Within r2SCAN meta-GGA, CoI2O6 (space group P21) (calculated at 300 K) is found to have a frequency at which the normalised accumulated lattice thermal conductivity for 100 nm crystallites reaches 50% of 47 cm-1 and a frequency at which the normalised accumulated lattice thermal conductivity for 100 nm crystallites reaches 90% of 121 cm-1.

Within r2SCAN+U, trirutile VTa2O6 is found to have a mass-specific heat capacity at 300 K of 0.336 J/g·K.

ScBiBa2O6 (space group Fm-3m) was studied in r2SCAN meta-GGA, where its ε_inf equals 4.64, its ionic permittivity equals 22.2, its refractive index equals 2.15, its refractive index anisotropy (Δn) equals 0.000, its normal-incidence reflectance below the band gap equals 0.134 and its electronic contribution to the polarizability equals 19.3 Å³ per formula unit.

Within r2SCAN+U and HSE06, RuCrCa2O6 (space group C2/m) is found to have a frequency of the highest polar LO mode of 794 cm-1.

Within HSE06 with spin–orbit coupling, free carriers (electrons) in NaTl-type AlLi is found to have a Seebeck coefficient S at T = 300 K and doping concentration 1e+18 cm⁻³ of -15 μV K⁻¹, a Seebeck coefficient S at T = 300 K and doping concentration 1e+19 cm⁻³ of -15 μV K⁻¹, a Seebeck coefficient S at T = 300 K and doping concentration 1e+20 cm⁻³ of -18 μV K⁻¹ and a Seebeck coefficient S at T = 300 K and doping concentration 1e+21 cm⁻³ of -29 μV K⁻¹.

Within r2SCAN+rVV10, Sb2S3 (space group C2/m) (calculated at 300 K) is found to have a size of cubic forces relative to harmonic forces in per cent for classical thermal motion of 17, a percentage share of four-phonon interactions in the scattering of heat-conducting phonons of 12 and an off-diagonal contribution to lattice thermal conductivity in percent of 9.

Free carriers (electrons) in AlScSr2Se5 (space group Cmc21) was studied in r2SCAN with spin–orbit coupling, where its (PF/τ)_max (300 K) equals 5.0 ×10¹⁰ W/(m K² s), its (PF/τ)_max (600 K) equals 11 ×10¹⁰ W/(m K² s) and its (PF/τ)_max (900 K) equals 16 ×10¹⁰ W/(m K² s).

ZnAg2SiTe4 (space group I-4) was studied in r2SCAN with spin–orbit coupling (remark: The undoped crystal's own electrons and holes change the coefficient by 10 μV/K or more up to 10¹⁸ per cm³ at 900 K, and the second set's often at heavier doping and lower temperature too. Those values hang on the gap, and on giving electrons and holes the same relaxation time. r2SCAN usually makes a gap too narrow. HSE06 gives these bands a gap of 1.38 eV), where its electrical conductivity per relaxation time σ/τ of the undoped material at 600 K equals 0.00027 ×10¹⁸ per Ω m s and its electrical conductivity per relaxation time σ/τ of the undoped material at 900 K equals 0.012 ×10¹⁸ per Ω m s.

Within r2SCAN+U+rVV10 and HSE06, Mo2TlO2Cl7 (space group Pmmn) is found to have a static relative permittivity of 8.

BeHgS2 (space group Pmn21) was studied in r2SCAN meta-GGA, where its ε_inf equals 6.67, its ionic permittivity equals 6.56, its refractive index equals 2.58, its refractive index anisotropy (Δn) equals 0.225, its normal-incidence reflectance below the band gap equals 0.195 and its electronic contribution to the polarizability equals 12.0 Å³ per formula unit.

Within r2SCAN meta-GGA, α-LaS2 is found to have a frequency of the highest polar LO mode of 298 cm-1.

P-type conduction in SnZnO2 (space group C2/m) was studied in r2SCAN with spin–orbit coupling, where its Seebeck coefficient S at T = 900 K and doping concentration 1e+18 cm⁻³ equals 824 μV K⁻¹, its Seebeck coefficient S at T = 900 K and doping concentration 1e+19 cm⁻³ equals 625 μV K⁻¹, its Seebeck coefficient S at T = 900 K and doping concentration 1e+20 cm⁻³ equals 427 μV K⁻¹ and its Seebeck coefficient S at T = 900 K and doping concentration 1e+21 cm⁻³ equals 233 μV K⁻¹.

Within r2SCAN with spin–orbit coupling, electrons in SrSeO3 (space group P21/m) is found to have a Seebeck coefficient S at T = 300 K and doping concentration 1e+18 cm⁻³ of -624 μV K⁻¹, a Seebeck coefficient S at T = 300 K and doping concentration 1e+19 cm⁻³ of -427 μV K⁻¹, a Seebeck coefficient S at T = 300 K and doping concentration 1e+20 cm⁻³ of -239 μV K⁻¹ and a Seebeck coefficient S at T = 300 K and doping concentration 1e+21 cm⁻³ of -93 μV K⁻¹.

Within r2SCAN and r2SCAN+rVV10, C2H6N4O4PRb (space group Fdd2) is found to have an ε_inf of 2.55, an ionic permittivity of 2.31, a refractive index of 1.60, a refractive index anisotropy (Δn) of 0.119, a normal-incidence reflectance below the band gap of 0.053 and an electronic contribution to the polarizability of 14.9 Å³ per formula unit.

NbCrCaSrO6 (space group Pc) was studied in r2SCAN+U, where its formation energy equals -3.1 eV/atom.

Within r2SCAN meta-GGA, Nb2FeNiSn2 (space group I-42d) (at 600 K) is found to have a median free path of the heat carriers of 28 nm, a κ-weighted median phonon speed of 2.9 km s⁻¹ and a thermal-conductivity-weighted median phonon lifetime of 7.8 ps.